Computed values

Formula  Space group  System  Functional  Work function Φ [eV]
Ti₂MoAu  #225  (110) facet, 11.1 Å film  DFT (r2SCAN)  4.49
V8Mo  I4/mmm  (100) surface, 13.4 Å film  r2SCAN+SOC  3.74
InSn₃Se₄  #123  (110) facet, 14.8 Å film  BEEF-vdW  4.32
LaIrSbO  #129  (100) facet, 10.5 Å film  DFT-LDA  3.80
Sr₅MgIn₄  #123  (110) facet, 11.4 Å film  DFT (PBEsol)  2.91
Au₅Ag₆Cu  #71  (001) facet, 18.1 Å film  rev-vdW-DF2  4.99
Ta₃Al₂  #127  (100) facet, 13.8 Å film  DFT (PBEsol)  4.40
TiIr₅  #65  (010) facet, 11.6 Å film  optPBE-vdW  5.21
TiMoSi  #62  (001) facet, 12.0 Å film  HISS  4.40
NaNiO₂  #59  (100) facet, 8.4 Å film  MS-B86bl  3.92
Au₆Ag₂Zn₃  #12  (100) facet, 13.9 Å film  HISS  4.62
CoNi₃Si₄  #26  (110) facet, 8.5 Å film  DFT (r2SCAN)  4.71